hexagonal InP (indium phosphide) (P6₃mc, no. 186), (112̄0) IDB*, repeated every 30 Å; TASK on r2SCAN geometries (remark: not checked against measurements); calculated band gap without the fault: 1.904 eV
gas-phase dissociative electron attachment e⁻ + ZrCl3(OPh) → ZrCl3⁻ + OPh; ωB97M-V//ωB97X-D3(BJ) (remark: not checked against measurements; a ground state's spin is unsure); thermochemical threshold energy at 0 K: 2.76 eV
the reaction CH3C(O)2CC(CH2)O* → CH3C(O)O* + CH2C(C)O* on Rh(211); r2SCAN+rVV10//rev-vdW-DF2 (remark: not checked against measurements; the slab's lower magnetic state isn't used); reaction energy (each species adsorbed separately): -1.38 eV
amorphous In-Ga-Zn-O (In:Ga:Zn = 1:1:4), Zn atom (bonded to 5 O; 3.73 Å from the defect) at an O vacancy holding one H (charge +1; as H on metal; the missing O was bonded to 4 Zn; nearest metals Zn at 1.9 Å, Zn at 2.1 Å, Zn at 2.4 Å, Zn at 2.8 Å and Zn at 2.9 Å); r²SCAN (remark: such values missed their lab check; a learned potential made the glass); quadrupole coupling C_Q of ⁶⁷Zn: -14.0 MHz; field-gradient asymmetry η: 0.60
amorphous In-Ga-Zn-O (In:Ga:Zn = 5:1:3), H atom (neighbours In at 1.96 Å (which has 5 O), In at 1.99 Å (5 O); nearest O at 2.81 and 2.82 Å) at an O vacancy holding two H (charge +2; as one H on metal and a hydroxyl; the missing O was bonded to 2 In and 1 Zn; nearest metals In at 2.0 Å, In at 2.1 Å, Zn at 2.3 Å, In at 3.2 Å and Zn at 3.3 Å); r²SCAN (remark: such values missed their lab check, which had only other elements; a learned potential made the glass); quadrupole coupling C_Q of ²H: 0.046 MHz; field-gradient asymmetry η: 0.26
free-standing defect-free h-BN monolayer with one Cr adatom, at 6% biaxial tensile strain; RPBE on r2SCAN+rVV10 geometries (remark: not checked against measurements; assumes that the spin changes freely); barrier to pass through the sheet from where it lands: 4.18 eV
WS₂ (tungsten disulfide), S primary knock-on atom (PKA), 2H polytype, bonded to 3 W, 150-atom cell at 0 K, at r2SCAN+rVV10's lattice, kicked about 3° off the line of one of its bonds, away from that neighbour, 98° from pointing at a bonded neighbour, 133° from the c axis, on a line that passes 0.3 Å from the S atom 4.8 Å ahead, one trajectory after a recoil of 9.95 eV; r2SCAN molecular dynamics; number of vacant S sites left: 1; number of vacant W sites left: 0.00; number of atoms left out of place (interstitial, shifted or on another element's site): 1; number of atoms that took a like atom's site: 0.00; final distance of the struck atom from its site: 4.2 Å
amorphous MoO3 with 4.1 OH per nm² (a model of molybdenum's native oxide), tetrakis(tert-butoxo)hafnium adsorbed, 1.46 nm² cell; transition-state theory on optB88-vdW//r2SCAN+rVV10 (remark: not checked against measurements; one patch of a glass that a learned potential made); Arrhenius activation energy of molecular desorption (250 °C): 1.42 eV; log10 of the rate constant of molecular desorption in s⁻¹ (150 °C): 6.1; log10 of the rate constant of molecular desorption in s⁻¹ (250 °C): 9.4; log10 of the rate constant of molecular desorption in s⁻¹ (350 °C): 11.6; log10 of the rate constant of molecular desorption in s⁻¹ (450 °C): 13.1
gas-phase oxidative addition MoCp(CO)(NO) + HCl → MoHCpCl(CO)(NO); ωB97M-V//ωB97X-D3(BJ) (ωB97X-V for some structures); Eckart tunneling factor at the highest transition state (100 °C): 1; Eckart tunneling factor at the highest transition state (200 °C): 1; Eckart tunneling factor at the highest transition state (300 °C): 1; Eckart tunneling factor at the highest transition state (400 °C): 1
amorphous In-Ga-Zn-O (In:Ga:Zn = 1:3:6), O atom (bonded to 1 Ga and 3 Zn; 3.01 Å from the defect) at interstitial H (charge -1; as H on metal; nearest metals Zn at 1.6 Å, Zn at 1.7 Å, Zn at 2.7 Å, Zn at 3.0 Å and Zn at 3.0 Å); HSE06 on r2SCAN geometries (remark: such values missed their lab check; a learned potential made the glass; usually not the lowest form at this charge); quadrupole coupling C_Q of ¹⁷O: -2.85 MHz
Cl–Zn pair (neutral atoms, isolated), lowest electronic state found, positive if the Zn end is positive; scalar-relativistic r2SCAN; dipole moment (1.8 Å apart): 1.05 D; dipole moment (2 Å apart): 1.92 D
beta-Si3N4 (P63/m), P on Si's site next to a vacancy of N, charge -1, spin 1/2, on the N site with 3 Si at a mean 1.74 Å, about C1 symmetry, nucleus: Si with 4 N at 1.72 to 1.74 Å, 5.4 Å from the atom with the most spin; DD-PBE0 on HSE06 geometries (remark: this charge is never the stable one); net spin on the atom (in its Voronoi cell): 0.009 electrons